Calculated properties

- tetragonal rutile SnO$_{2}$, Zn$_{\mathrm{Sn}}$-Ta$_{\mathrm{Sn}}$ complex, charge state -1: r2SCAN (remark: such values missed their lab check, which had only other elements) initial-state chemical shift of the Sn 3d binding energy with respect to the defect-free host, averaged over 2 atoms located 4.5 Å from the center of the defect -0.42 eV, ΔE$_{B}$(Sn 3d) w.r.t. perfect bulk (initial-state approx., 1 atom, 4.7 Å from defect center) -0.66 eV, ΔE$_{B}$(Sn 3d) w.r.t. perfect bulk (initial-state approx., 1 atom, 4.9 Å from defect center) -0.20 eV
- romarchite (SnO), V$_{\mathrm{O}}$-V$_{\mathrm{O}}$ complex, charge state 0: r2SCAN (remark: such values missed their lab check, which had only other elements) initial-state chemical shift of the Sn 3d binding energy with respect to the defect-free host, averaged over 2 atoms located 1.6 Å from the center of the defect -0.20 eV, initial-state chemical shift of the Sn 3d binding energy with respect to the defect-free host, averaged over 4 atoms located 3.2 Å from the center of the defect 0.09 eV